At the r²SCAN level, InGa4P4Sb (space group Imm2) shows an electron effective mass of 0.32 m_0.
At the LDA level, MgBeSe$_{2}$ (space group Cm) (remark: doubtful) shows an electron effective mass of 0.49 m_0.
At the rSCAN level, ZrMoWO$_{8}$ (space group Cm) shows an electron effective mass of 0.89 m_0.
According to EV93, Mg2CdZnS4 (space group Cm) has an electron effective mass of 0.26 m_0.